Relaxed structures from a DFT study of O at the Σ3 (111)[1-10] symmetric tilt grain boundary in bcc Ta

They can include metastable forms and reference structures, such as a clean host or a free molecule. Learned potentials proposed many of the starting structures, and made any amorphous part.

A periodic cell (1 O and 128 Ta atoms), relaxed in r2SCAN:
129
Lattice="13.2193 0 0 0 13.2193 0 0 0 13.2193" pbc="T T T"
O 1.652 0 0.001
Ta 3.676 0 0.001
Ta 6.662 0 0.001
Ta 9.863 0 0.001
Ta 12.848 0 0.001
Ta 3.323 3.303 0.001
Ta 6.624 3.334 0.002
Ta 9.9 3.334 0.002
Ta 13.201 3.303 0.001
Ta 0.023 6.61 0.001
Ta 3.282 6.61 0.001
Ta 6.599 6.61 0.001
Ta 9.925 6.61 0.001
Ta 3.323 9.917 0.001
Ta 6.624 9.886 0.001
Ta 9.9 9.886 0.001
Ta 13.201 9.917 0.001
Ta 1.652 1.609 1.61
Ta 1.652 11.611 1.61
Ta 5.021 1.691 1.691
Ta 8.262 1.674 1.677
Ta 11.503 1.691 1.691
Ta 1.652 4.935 1.654
Ta 4.947 4.965 1.656
Ta 8.262 4.975 1.652
Ta 11.577 4.965 1.656
Ta 8.262 8.248 1.653
Ta 1.652 8.285 1.654
Ta 4.947 8.255 1.654
Ta 11.577 8.255 1.654
Ta 5.019 11.529 1.691
Ta 8.262 11.544 1.676
Ta 11.506 11.529 1.691
Ta 3.323 0.002 3.304
Ta 6.625 -0.001 3.334
Ta 9.899 -0.001 3.334
Ta 13.201 0.002 3.304
Ta 0.007 3.302 3.305
Ta 3.298 3.302 3.305
Ta 6.617 3.32 3.32
Ta 9.908 3.32 3.32
Ta 0.009 6.609 3.302
Ta 3.296 6.609 3.302
Ta 6.604 6.61 3.308
Ta 9.921 6.61 3.308
Ta 0.006 9.917 3.304
Ta 3.299 9.917 3.304
Ta 6.616 9.901 3.32
Ta 9.909 9.901 3.32
Ta 1.652 1.652 4.937
Ta 1.652 11.568 4.935
Ta 4.95 1.653 4.966
Ta 8.262 1.651 4.974
Ta 11.574 1.653 4.966
Ta 1.652 4.957 4.959
Ta 4.951 4.956 4.959
Ta 8.262 4.964 4.965
Ta 11.573 4.956 4.959
Ta 1.652 8.262 4.959
Ta 4.949 8.262 4.96
Ta 8.262 8.257 4.964
Ta 11.575 8.262 4.96
Ta 4.948 11.567 4.965
Ta 8.262 11.567 4.974
Ta 11.576 11.567 4.965
Ta 0.019 0 6.611
Ta 3.286 0 6.611
Ta 6.603 0 6.611
Ta 9.921 0 6.611
Ta 0.01 3.298 6.611
Ta 3.295 3.298 6.611
Ta 6.604 3.307 6.611
Ta 9.92 3.307 6.611
Ta 3.307 6.61 6.611
Ta 6.601 6.61 6.611
Ta 9.923 6.61 6.611
Ta 13.217 6.61 6.611
Ta 0.01 9.921 6.611
Ta 3.295 9.921 6.611
Ta 6.604 9.913 6.612
Ta 9.92 9.913 6.612
Ta 8.262 1.652 8.248
Ta 8.262 11.568 8.248
Ta 1.652 1.651 8.287
Ta 4.948 1.653 8.257
Ta 11.576 1.653 8.257
Ta 1.652 4.958 8.263
Ta 4.949 4.957 8.262
Ta 8.262 4.963 8.258
Ta 11.575 4.957 8.262
Ta 1.652 8.263 8.263
Ta 4.951 8.263 8.263
Ta 8.262 8.255 8.257
Ta 11.573 8.263 8.263
Ta 1.652 11.567 8.285
Ta 4.95 11.566 8.256
Ta 11.574 11.566 8.256
Ta 6.625 0.001 9.888
Ta 9.899 0.001 9.888
Ta 0.006 3.303 9.919
Ta 3.299 3.303 9.919
Ta 6.616 3.318 9.902
Ta 9.909 3.318 9.902
Ta 0.009 6.61 9.92
Ta 3.296 6.61 9.92
Ta 6.604 6.61 9.914
Ta 9.921 6.61 9.914
Ta 0.007 9.917 9.918
Ta 3.298 9.917 9.918
Ta 6.617 9.9 9.902
Ta 9.908 9.9 9.902
Ta 3.323 13.218 9.918
Ta 13.201 13.218 9.918
Ta 5.019 1.69 11.531
Ta 8.262 1.675 11.546
Ta 11.506 1.69 11.531
Ta 5.021 11.529 11.531
Ta 8.262 11.546 11.545
Ta 11.503 11.529 11.531
Ta 1.652 1.608 11.612
Ta 1.652 4.934 11.568
Ta 4.947 4.964 11.568
Ta 8.262 4.972 11.569
Ta 11.577 4.964 11.568
Ta 8.262 8.245 11.57
Ta 1.652 8.285 11.568
Ta 4.947 8.254 11.566
Ta 11.577 8.254 11.566
Ta 1.652 11.61 11.612

A periodic cell (1 O and 127 Ta atoms), relaxed in r2SCAN:
128
Lattice="13.2193 0 0 0 13.2193 0 0 0 13.2193" pbc="T T T"
Ta 3.422 0.001 0
Ta 6.608 0.001 0
Ta 9.57 0 -0.001
O 11.681 0.001 0
Ta 3.297 3.289 -0.001
Ta 6.611 3.321 0
Ta 0.014 3.365 0
Ta 0.009 6.61 0
Ta 3.297 6.61 0
Ta 6.619 6.61 0
Ta 9.952 6.61 0
Ta 0.014 9.855 0
Ta 3.297 9.931 0
Ta 6.611 9.899 -0.001
Ta 9.93 9.929 0.001
Ta 11.643 1.533 1.533
Ta 11.643 11.688 1.532
Ta 1.617 1.575 1.576
Ta 4.96 4.96 1.648
Ta 4.96 8.261 1.649
Ta 8.285 8.257 1.65
Ta 1.617 11.645 1.574
Ta 4.962 1.669 1.67
Ta 8.242 1.691 1.69
Ta 1.672 4.943 1.661
Ta 11.58 4.934 1.66
Ta 8.286 4.962 1.65
Ta 1.671 8.276 1.661
Ta 11.582 8.284 1.661
Ta 8.243 11.53 1.689
Ta 4.963 11.55 1.669
Ta 3.297 -0.001 3.289
Ta 6.611 0.001 3.32
Ta 9.931 0.002 3.29
Ta 0.025 3.279 3.28
Ta 3.303 3.291 3.289
Ta 6.617 3.313 3.311
Ta 9.955 3.293 3.293
Ta 0.016 6.61 3.293
Ta 3.313 6.611 3.303
Ta 6.628 6.61 3.303
Ta 9.942 6.61 3.297
Ta 0.026 9.94 3.28
Ta 3.303 9.93 3.289
Ta 6.618 9.909 3.311
Ta 9.954 9.926 3.292
Ta 0.014 0.001 3.366
Ta 1.673 1.661 4.945
Ta 11.58 1.662 4.936
Ta 1.671 11.559 4.945
Ta 11.581 11.56 4.934
Ta 4.96 1.65 4.958
Ta 8.284 1.652 4.961
Ta 1.665 4.956 4.955
Ta 4.975 4.958 4.958
Ta 8.286 4.955 4.956
Ta 11.589 4.953 4.953
Ta 1.664 8.264 4.955
Ta 4.976 8.263 4.957
Ta 8.287 8.265 4.955
Ta 11.589 8.267 4.952
Ta 4.96 11.571 4.958
Ta 8.286 11.57 4.96
Ta 0.008 0.001 6.609
Ta 3.3 0.001 6.609
Ta 6.62 0.001 6.609
Ta 9.949 0.001 6.609
Ta 0.015 3.294 6.609
Ta 3.313 3.304 6.61
Ta 6.628 3.303 6.609
Ta 9.942 3.297 6.61
Ta 0.015 6.61 6.609
Ta 3.325 6.61 6.609
Ta 6.635 6.61 6.609
Ta 9.931 6.61 6.609
Ta 0.015 9.926 6.61
Ta 3.313 9.917 6.609
Ta 6.628 9.917 6.609
Ta 9.942 9.923 6.608
Ta 4.96 1.649 8.261
Ta 8.286 1.65 8.258
Ta 1.671 1.661 8.274
Ta 11.581 1.66 8.284
Ta 1.664 4.956 8.264
Ta 4.976 4.957 8.262
Ta 8.287 4.955 8.264
Ta 11.589 4.954 8.267
Ta 1.665 8.264 8.263
Ta 4.974 8.262 8.26
Ta 8.286 8.265 8.263
Ta 11.589 8.268 8.265
Ta 1.673 11.559 8.274
Ta 4.96 11.57 8.26
Ta 8.284 11.568 8.257
Ta 11.58 11.559 8.283
Ta 0.014 0 9.853
Ta 3.297 0.002 9.929
Ta 6.611 0 9.899
Ta 9.93 -0.001 9.929
Ta 0.026 3.28 9.939
Ta 3.303 3.29 9.929
Ta 6.618 3.311 9.908
Ta 9.954 3.294 9.927
Ta 0.016 6.61 9.925
Ta 3.313 6.61 9.916
Ta 6.628 6.611 9.916
Ta 9.942 6.61 9.922
Ta 0.025 9.941 9.938
Ta 3.303 9.929 9.93
Ta 6.617 9.908 9.908
Ta 9.954 9.927 9.926
Ta 8.243 1.69 11.53
Ta 8.242 11.529 11.529
Ta 4.962 11.551 11.549
Ta 1.617 1.575 11.644
Ta 4.963 1.67 11.55
Ta 1.671 4.944 11.558
Ta 11.582 4.936 11.558
Ta 4.96 4.959 11.57
Ta 8.285 4.963 11.569
Ta 1.672 8.277 11.557
Ta 4.96 8.26 11.57
Ta 8.286 8.258 11.568
Ta 11.58 8.286 11.558
Ta 1.617 11.646 11.643
Ta 11.643 1.533 11.686
Ta 11.643 11.686 11.686
Ta 9.93 3.291 13.218

A periodic cell (1 O and 118 Ta atoms), relaxed in r2SCAN with the first 15 atoms held:
119
Lattice="9.3474 0 0 4.6737 8.0951 0 0 0 28.5503" pbc="T T T"
Ta 2.171 1.253 0
Ta 7.177 1.253 0
Ta 4.674 2.698 0
Ta 9.347 3.693 0
Ta 4.674 5.588 0
Ta 7.872 6.249 0
Ta 10.823 6.249 0
Ta 0 0 1.422
Ta 4.674 0.102 1.476
Ta 2.425 3.997 1.476
Ta 6.923 3.997 1.476
Ta 0 0 27.129
Ta 4.674 0.102 27.075
Ta 2.425 3.997 27.075
Ta 6.923 3.997 27.075
Ta 9.358 2.572 2.45
Ta 6.902 6.807 2.46
Ta 11.799 6.799 2.452
Ta 4.675 2.696 2.591
Ta 9.352 5.393 2.673
Ta 2.374 1.365 3.313
Ta 6.983 1.365 3.289
Ta 4.679 5.355 3.312
Ta 7.051 4.071 4.298
Ta 11.656 4.064 4.295
Ta 4.683 8.089 4.261
Ta 9.347 8.051 4.3
Ta 9.365 2.676 5.226
Ta 11.713 6.742 5.227
Ta 4.684 2.692 5.333
Ta 6.989 6.758 5.258
Ta 7.035 1.335 6.121
Ta 9.348 5.396 6.074
Ta 2.363 1.353 6.189
Ta 4.683 5.369 6.189
Ta 2.345 4.041 7.144
Ta 7.03 4.032 7.135
Ta 4.695 8.082 7.134
Ta 9.37 8.086 7.135
Ta 9.396 2.716 8.059
Ta 7.033 6.732 8.112
Ta 11.695 6.695 8.059
Ta 4.709 2.676 8.24
Ta 7.228 1.224 8.853
Ta 2.321 1.344 9.04
Ta 4.669 5.41 9.041
Ta 9.332 5.404 8.955
Ta 4.696 0.084 9.982
Ta 2.346 4.04 9.999
Ta 6.946 3.984 9.983
Ta 4.713 8.071 10.02
O 5.756 2.071 10.118
Ta 11.639 6.726 10.95
Ta 9.34 2.745 10.952
Ta 7.032 6.731 10.983
Ta 9.308 5.419 11.706
Ta 2.183 1.297 11.842
Ta 7.062 1.318 11.758
Ta 4.555 2.765 11.753
Ta 4.64 5.551 11.842
Ta 7.051 4.134 12.828
Ta 11.52 4.139 12.843
Ta 9.289 8.013 12.828
Ta 9.291 0.029 12.869
Ta 3.14 1.874 14.306
Ta 6.096 1.873 14.272
Ta 9.285 2.521 14.292
Ta 4.618 4.434 14.306
Ta 9.289 5.425 14.312
Ta 6.793 6.868 14.264
Ta 11.8 6.882 14.291
Ta 9.313 0.016 15.717
Ta 7.059 4.111 15.768
Ta 11.548 4.122 15.779
Ta 9.314 8.018 15.767
Ta 7.086 1.305 16.736
Ta 2.192 1.303 16.75
Ta 4.642 5.54 16.75
Ta 9.318 5.415 16.904
Ta 4.643 2.713 16.976
Ta 9.316 2.746 17.605
Ta 7.014 6.742 17.603
Ta 11.627 6.747 17.606
Ta 9.323 0.013 18.566
Ta 4.651 0.053 18.589
Ta 2.346 4.041 18.592
Ta 6.952 4.039 18.588
Ta 2.293 1.348 19.529
Ta 7.012 1.347 19.529
Ta 4.652 5.432 19.53
Ta 9.325 5.409 19.632
Ta 4.654 2.708 20.35
Ta 9.327 2.71 20.476
Ta 6.991 6.756 20.475
Ta 11.665 6.756 20.477
Ta 4.657 0.01 21.423
Ta 9.33 0.009 21.424
Ta 6.992 4.056 21.423
Ta 11.667 4.056 21.424
Ta 2.322 1.357 22.371
Ta 6.995 1.357 22.372
Ta 4.658 5.4 22.372
Ta 9.333 5.404 22.497
Ta 4.66 2.704 23.219
Ta 9.335 2.68 23.317
Ta 6.976 6.764 23.315
Ta 11.693 6.764 23.318
Ta 9.338 0.004 24.282
Ta 7.034 4.072 24.256
Ta 11.639 4.072 24.256
Ta 9.337 8.062 24.255
Ta 2.361 1.37 25.241
Ta 6.972 1.371 25.244
Ta 4.667 5.363 25.242
Ta 9.344 5.399 25.871
Ta 4.668 2.699 25.959
Ta 9.343 2.574 26.1
Ta 6.897 6.809 26.098
Ta 11.791 6.81 26.099

A periodic cell (1 O and 118 Ta atoms), relaxed in r2SCAN with the first 15 atoms held:
119
Lattice="9.3474 0 0 4.6737 8.0951 0 0 0 28.5503" pbc="T T T"
Ta 2.171 1.253 0
Ta 7.177 1.253 0
Ta 4.674 2.698 0
Ta 9.347 3.693 0
Ta 4.674 5.588 0
Ta 7.872 6.249 0
Ta 10.823 6.249 0
Ta 0 0 1.422
Ta 4.674 0.102 1.476
Ta 2.425 3.997 1.476
Ta 6.923 3.997 1.476
Ta 0 0 27.129
Ta 4.674 0.102 27.075
Ta 2.425 3.997 27.075
Ta 6.923 3.997 27.075
Ta 6.902 6.81 2.449
Ta 11.793 6.81 2.45
Ta 9.348 2.575 2.45
Ta 4.674 2.698 2.592
Ta 9.347 5.399 2.681
Ta 2.368 1.371 3.309
Ta 6.98 1.371 3.309
Ta 4.674 5.364 3.305
Ta 9.348 0.005 4.266
Ta 7.042 4.072 4.295
Ta 11.655 4.072 4.295
Ta 9.348 8.063 4.297
Ta 9.348 2.679 5.231
Ta 6.982 6.766 5.231
Ta 11.713 6.766 5.231
Ta 4.674 2.701 5.336
Ta 9.348 5.402 6.032
Ta 2.335 1.358 6.182
Ta 7.013 1.358 6.183
Ta 4.674 5.397 6.176
Ta 4.674 0.008 7.123
Ta 9.348 0.003 7.124
Ta 2.343 4.053 7.13
Ta 7.005 4.053 7.13
Ta 9.348 2.706 8.068
Ta 6.995 6.76 8.069
Ta 11.7 6.76 8.069
Ta 4.674 2.698 8.212
Ta 9.347 5.426 8.863
Ta 2.299 1.354 9.027
Ta 7.048 1.354 9.027
Ta 4.673 5.423 9.043
Ta 9.347 0.004 9.994
Ta 4.674 0.07 9.962
Ta 2.358 4.053 9.972
Ta 6.988 4.053 9.972
Ta 7 6.759 10.941
Ta 11.694 6.758 10.941
Ta 9.348 2.764 10.968
Ta 9.347 5.595 11.522
Ta 4.674 2.724 11.596
Ta 2.236 1.286 11.81
Ta 7.112 1.286 11.81
Ta 4.673 5.525 11.86
O 9.348 3.884 12.832
Ta 7.13 4.089 12.806
Ta 11.565 4.089 12.806
Ta 9.348 8.035 12.813
Ta 9.348 0.021 12.875
Ta 3.192 1.857 14.286
Ta 6.155 1.857 14.286
Ta 4.674 4.4 14.291
Ta 9.347 5.519 14.251
Ta 6.846 6.835 14.266
Ta 11.85 6.835 14.266
Ta 9.348 2.482 14.439
Ta 4.674 8.024 15.724
Ta 7.1 4.091 15.776
Ta 11.596 4.091 15.776
Ta 9.348 8.01 15.778
Ta 2.208 1.283 16.746
Ta 7.139 1.282 16.746
Ta 4.674 5.493 16.764
Ta 4.674 2.683 16.946
Ta 9.348 5.375 16.866
Ta 9.347 2.721 17.623
Ta 7.053 6.711 17.604
Ta 11.643 6.711 17.604
Ta 4.674 0.029 18.592
Ta 2.375 4.008 18.598
Ta 6.975 4.009 18.598
Ta 4.674 8.075 18.569
Ta 2.314 1.319 19.533
Ta 7.034 1.319 19.534
Ta 4.674 5.409 19.538
Ta 9.348 5.387 19.614
Ta 4.674 2.688 20.355
Ta 9.348 2.691 20.479
Ta 7.014 6.732 20.475
Ta 11.682 6.732 20.476
Ta 2.336 4.038 21.427
Ta 7.012 4.038 21.427
Ta 4.674 8.085 21.427
Ta 9.348 8.084 21.422
Ta 2.339 1.342 22.373
Ta 7.009 1.342 22.373
Ta 4.674 5.385 22.377
Ta 9.348 5.388 22.494
Ta 4.674 2.692 23.222
Ta 9.348 2.667 23.318
Ta 6.99 6.752 23.317
Ta 11.705 6.752 23.318
Ta 7.045 4.063 24.258
Ta 11.65 4.064 24.258
Ta 4.674 8.088 24.284
Ta 9.348 8.052 24.256
Ta 2.368 1.363 25.242
Ta 6.98 1.363 25.242
Ta 4.674 5.356 25.246
Ta 9.348 5.396 25.868
Ta 4.674 2.693 25.96
Ta 9.348 2.571 26.1
Ta 6.901 6.806 26.1
Ta 11.795 6.805 26.1

A periodic cell (1 O and 118 Ta atoms), relaxed in r2SCAN with the first 15 atoms held:
119
Lattice="9.3474 0 0 4.6737 8.0951 0 0 0 28.5503" pbc="T T T"
Ta 2.171 1.253 0
Ta 7.177 1.253 0
Ta 4.674 2.698 0
Ta 9.347 3.693 0
Ta 4.674 5.588 0
Ta 7.872 6.249 0
Ta 10.823 6.249 0
Ta 0 0 1.422
Ta 4.674 0.102 1.476
Ta 2.425 3.997 1.476
Ta 6.923 3.997 1.476
Ta 0 0 27.129
Ta 4.674 0.102 27.075
Ta 2.425 3.997 27.075
Ta 6.923 3.997 27.075
Ta 9.348 2.573 2.447
Ta 6.905 6.814 2.453
Ta 11.794 6.813 2.455
Ta 4.676 2.703 2.59
Ta 9.348 5.398 2.679
Ta 2.372 1.374 3.308
Ta 6.982 1.375 3.31
Ta 4.677 5.37 3.309
Ta 9.35 0.011 4.271
Ta 7.048 4.08 4.288
Ta 11.657 4.08 4.296
Ta 9.355 8.063 4.295
Ta 9.345 2.696 5.234
Ta 6.994 6.767 5.234
Ta 11.717 6.773 5.246
Ta 4.686 2.714 5.327
Ta 9.353 5.417 6.063
Ta 2.345 1.369 6.161
Ta 7.016 1.367 6.182
Ta 4.687 5.414 6.187
Ta 4.694 0.019 7.133
Ta 9.356 0.022 7.134
Ta 7.02 4.067 7.127
Ta 11.695 4.08 7.118
Ta 9.344 2.743 8.063
Ta 7.027 6.764 8.082
Ta 11.7 6.766 8.098
Ta 4.705 2.739 8.192
Ta 2.332 1.379 8.917
Ta 9.348 5.435 8.942
Ta 7.048 1.37 9.044
Ta 4.71 5.461 9.048
Ta 4.708 0.072 9.957
Ta 9.372 0.052 9.987
Ta 2.388 4.099 9.957
Ta 6.992 4.07 9.987
Ta 9.308 2.796 10.937
Ta 7.06 6.804 10.997
Ta 11.694 6.78 10.984
Ta 4.764 2.748 11.545
Ta 2.3 1.585 11.584
Ta 9.372 5.427 11.687
Ta 7.16 1.281 11.869
Ta 4.691 5.557 11.851
Ta 0.167 0.049 12.846
Ta 7.104 4.094 12.827
Ta 11.616 4.143 12.816
Ta 9.329 7.983 12.796
O 7.091 8.04 12.893
Ta 11.871 6.842 14.201
Ta 3.17 1.826 14.254
Ta 6.108 1.821 14.279
Ta 9.291 2.495 14.296
Ta 4.678 4.375 14.305
Ta 9.372 5.355 14.289
Ta 6.885 6.705 14.52
Ta 4.659 8.036 15.687
Ta 7.084 4.01 15.793
Ta 11.59 4.047 15.76
Ta 9.358 7.962 15.768
Ta 2.208 1.237 16.72
Ta 7.11 1.237 16.734
Ta 4.677 5.465 16.771
Ta 9.305 5.361 16.882
Ta 4.65 2.639 16.96
Ta 9.33 2.697 17.595
Ta 7.02 6.687 17.63
Ta 11.629 6.687 17.594
Ta 4.658 0.007 18.588
Ta 2.355 3.994 18.578
Ta 6.96 3.985 18.609
Ta 14.001 8.065 18.558
Ta 2.297 1.311 19.526
Ta 7.018 1.299 19.53
Ta 4.652 5.394 19.543
Ta 9.335 5.367 19.622
Ta 4.66 2.667 20.351
Ta 9.332 2.674 20.469
Ta 6.997 6.721 20.481
Ta 11.666 6.722 20.474
Ta 7 4.022 21.429
Ta 11.67 4.025 21.415
Ta 4.662 8.074 21.422
Ta 9.336 8.072 21.422
Ta 2.329 1.332 22.368
Ta 6.999 1.328 22.374
Ta 4.662 5.375 22.375
Ta 9.339 5.377 22.496
Ta 4.664 2.682 23.22
Ta 9.34 2.656 23.315
Ta 6.982 6.744 23.316
Ta 11.696 6.743 23.318
Ta 7.037 4.053 24.256
Ta 11.642 4.056 24.254
Ta 9.341 8.045 24.256
Ta 4.667 8.083 24.282
Ta 2.362 1.359 25.239
Ta 6.975 1.359 25.244
Ta 4.669 5.35 25.243
Ta 9.346 5.393 25.87
Ta 4.669 2.69 25.959
Ta 9.345 2.568 26.1
Ta 6.898 6.802 26.097
Ta 11.794 6.803 26.1

A periodic cell (1 O and 117 Ta atoms), relaxed in r2SCAN with the first 15 atoms held:
118
Lattice="9.3474 0 0 4.6737 8.0951 0 0 0 28.5503" pbc="T T T"
Ta 2.171 1.253 0
Ta 7.177 1.253 0
Ta 4.674 2.698 0
Ta 9.347 3.693 0
Ta 4.674 5.588 0
Ta 7.872 6.249 0
Ta 10.823 6.249 0
Ta 0 0 1.422
Ta 4.674 0.102 1.476
Ta 2.425 3.997 1.476
Ta 6.923 3.997 1.476
Ta 0 0 27.129
Ta 4.674 0.102 27.075
Ta 2.425 3.997 27.075
Ta 6.923 3.997 27.075
Ta 9.347 2.569 2.47
Ta 6.898 6.808 2.47
Ta 11.794 6.808 2.462
Ta 4.673 2.697 2.602
Ta 9.348 5.397 2.686
Ta 2.366 1.365 3.349
Ta 6.977 1.359 3.344
Ta 4.666 5.36 3.342
Ta 7.05 4.07 4.298
Ta 11.635 4.067 4.307
Ta 9.341 8.042 4.308
Ta 14.016 8.091 4.3
Ta 4.67 2.697 5.326
Ta 9.342 2.668 5.279
Ta 6.981 6.757 5.279
Ta 11.695 6.752 5.27
Ta 9.333 5.388 6.142
Ta 2.338 1.35 6.227
Ta 6.999 1.332 6.214
Ta 4.653 5.396 6.213
Ta 7 4.042 7.133
Ta 11.639 4.065 7.15
Ta 9.34 8.047 7.15
Ta 14.01 8.089 7.191
Ta 9.331 2.701 8.137
Ta 7.004 6.731 8.138
Ta 4.64 2.679 8.156
Ta 11.634 6.717 8.169
Ta 7.042 1.274 9.044
Ta 4.624 5.462 9.044
Ta 2.297 1.326 9.078
Ta 9.257 5.344 9.16
Ta 6.658 3.845 9.896
Ta 4.674 0.082 9.977
Ta 2.409 4.008 9.976
Ta 0.024 0.015 10.105
O 8.243 4.759 10.957
Ta 9.362 2.971 11.107
Ta 7.254 6.623 11.107
Ta 11.505 6.643 11.153
Ta 4.687 2.707 11.704
Ta 2.242 1.295 11.815
Ta 7.18 1.268 11.814
Ta 4.688 5.586 11.815
Ta 7.106 4.103 12.779
Ta 11.637 4.106 12.767
Ta 9.374 8.025 12.768
Ta 0.054 0.031 12.874
Ta 9.423 5.44 13.744
Ta 3.213 1.856 14.276
Ta 6.173 1.866 14.273
Ta 9.358 2.595 14.285
Ta 4.702 4.415 14.273
Ta 6.927 6.807 14.286
Ta 11.822 6.826 14.309
Ta 0.025 0.013 15.665
Ta 7.13 4.116 15.697
Ta 11.598 4.122 15.695
Ta 9.369 7.986 15.695
Ta 9.373 5.414 16.598
Ta 2.237 1.295 16.723
Ta 7.151 1.293 16.725
Ta 4.694 5.545 16.725
Ta 4.692 2.71 16.934
Ta 9.368 2.794 17.534
Ta 7.102 6.718 17.535
Ta 11.64 6.721 17.543
Ta 0.021 0.013 18.516
Ta 4.695 0.054 18.531
Ta 2.393 4.039 18.53
Ta 6.996 4.039 18.529
Ta 2.334 1.348 19.492
Ta 7.051 1.349 19.494
Ta 4.693 5.431 19.493
Ta 9.367 5.409 19.501
Ta 4.689 2.706 20.338
Ta 9.363 2.724 20.424
Ta 7.039 6.748 20.424
Ta 11.688 6.749 20.427
Ta 0.014 0.008 21.38
Ta 2.343 4.058 21.388
Ta 7.031 4.059 21.386
Ta 9.36 8.094 21.388
Ta 2.351 1.357 22.334
Ta 7.019 1.357 22.333
Ta 4.685 5.397 22.334
Ta 9.358 5.402 22.439
Ta 4.684 2.703 23.204
Ta 9.356 2.68 23.281
Ta 6.999 6.762 23.281
Ta 11.714 6.762 23.281
Ta 7.055 4.073 24.239
Ta 11.653 4.073 24.239
Ta 9.355 8.055 24.239
Ta 0.007 0.003 24.254
Ta 2.374 1.37 25.216
Ta 6.984 1.369 25.214
Ta 4.679 5.361 25.215
Ta 4.679 2.698 25.948
Ta 9.35 5.398 25.868
Ta 9.35 2.572 26.086
Ta 6.902 6.811 26.085
Ta 11.797 6.809 26.084

A periodic cell (1 O and 118 Ta atoms), relaxed in r2SCAN with the first 15 atoms held:
119
Lattice="9.3474 0 0 4.6737 8.0951 0 0 0 28.5503" pbc="T T T"
Ta 2.171 1.253 0
Ta 7.177 1.253 0
Ta 4.674 2.698 0
Ta 9.347 3.693 0
Ta 4.674 5.588 0
Ta 7.872 6.249 0
Ta 10.823 6.249 0
Ta 0 0 1.422
Ta 4.674 0.102 1.476
Ta 2.425 3.997 1.476
Ta 6.923 3.997 1.476
Ta 0 0 27.129
Ta 4.674 0.102 27.075
Ta 2.425 3.997 27.075
Ta 6.923 3.997 27.075
Ta 9.348 2.568 2.447
Ta 6.899 6.809 2.446
Ta 11.795 6.807 2.448
Ta 4.675 2.695 2.584
Ta 9.346 5.397 2.683
Ta 2.37 1.363 3.304
Ta 6.979 1.364 3.307
Ta 4.676 5.363 3.299
Ta 7.045 4.071 4.28
Ta 11.65 4.07 4.276
Ta 9.348 8.048 4.298
Ta 4.675 8.093 4.277
Ta 9.346 2.689 5.221
Ta 6.99 6.753 5.232
Ta 11.707 6.752 5.229
Ta 4.675 2.699 5.31
Ta 9.347 5.404 6.059
Ta 2.33 1.342 6.164
Ta 7.015 1.341 6.166
Ta 4.676 5.407 6.173
Ta 7.011 4.059 7.107
Ta 11.688 4.058 7.099
Ta 9.344 8.091 7.139
Ta 4.677 8.086 7.152
Ta 9.352 2.715 8.027
Ta 4.676 2.713 8.133
Ta 7.006 6.736 8.117
Ta 11.695 6.734 8.109
Ta 9.349 5.392 8.949
Ta 2.329 1.351 8.972
Ta 7.024 1.352 8.971
Ta 4.682 5.402 9.041
Ta 9.35 8.092 9.93
Ta 2.359 4.077 9.953
Ta 6.986 4.07 9.977
Ta 4.667 8.061 9.981
Ta 9.347 2.706 10.858
Ta 11.692 6.742 11.017
Ta 4.659 2.706 11.072
Ta 7 6.757 11.075
Ta 2.243 1.41 11.702
Ta 7.047 1.404 11.692
Ta 9.325 5.344 11.686
Ta 4.68 5.394 11.969
Ta 4.562 0.068 12.684
Ta 9.324 0.068 12.822
Ta 7.095 4.004 12.842
Ta 11.61 4.039 12.821
Ta 2.519 1.243 14.273
Ta 6.841 1.164 14.274
Ta 9.375 2.688 14.273
Ta 4.688 3.499 14.277
Ta 9.423 5.646 14.274
Ta 6.328 6.335 14.276
Ta 12.435 6.314 14.276
O 10.52 7.422 14.273
Ta 9.325 0.069 15.728
Ta 7.096 4.004 15.71
Ta 11.61 4.038 15.729
Ta 4.564 0.067 15.865
Ta 4.68 5.394 16.583
Ta 2.244 1.41 16.846
Ta 7.046 1.403 16.857
Ta 9.326 5.344 16.863
Ta 4.661 2.706 17.48
Ta 11.692 6.743 17.535
Ta 7.002 6.757 17.477
Ta 9.348 2.706 17.693
Ta 2.361 4.077 18.598
Ta 6.988 4.07 18.574
Ta 4.667 8.062 18.57
Ta 9.351 8.092 18.62
Ta 4.682 5.402 19.51
Ta 2.329 1.351 19.578
Ta 7.024 1.352 19.579
Ta 9.351 5.392 19.601
Ta 4.676 2.713 20.419
Ta 7.008 6.736 20.434
Ta 11.695 6.734 20.441
Ta 9.352 2.715 20.523
Ta 7.011 4.059 21.443
Ta 4.678 8.086 21.398
Ta 9.345 8.091 21.412
Ta 11.688 4.058 21.452
Ta 2.332 1.342 22.386
Ta 7.017 1.341 22.384
Ta 4.677 5.407 22.378
Ta 9.348 5.404 22.491
Ta 4.675 2.699 23.24
Ta 9.347 2.688 23.329
Ta 6.991 6.753 23.319
Ta 11.709 6.752 23.322
Ta 7.045 4.07 24.27
Ta 11.649 4.07 24.274
Ta 9.349 8.048 24.253
Ta 4.675 8.093 24.273
Ta 2.371 1.363 25.247
Ta 6.98 1.363 25.244
Ta 4.675 5.362 25.251
Ta 9.347 5.397 25.865
Ta 4.675 2.695 25.967
Ta 9.348 2.568 26.104
Ta 6.9 6.809 26.104
Ta 11.795 6.807 26.102
